Calculated properties

Compound & Symmetry & Case & Functional & Density of electronic states g(E) within roughly 0.4 eV on either side of the Fermi level [states/eV per atom] & DOS spin polarization near E_F [%] & Largest local spin magnetic moment μ_spin [Bohr magnetons] & Strain energy [meV per atom] & Mean in-plane normal stress in the tension-positive convention [GPa] \\
\hline
MnPt5Ni6 & P4/mmm, tetragonal & +2% (001) biaxial strain, out-of-plane dimension fixed & DFT-PBEsol & 1.460 & -28.60 & 3.446 & 14.79 & 9.125 \\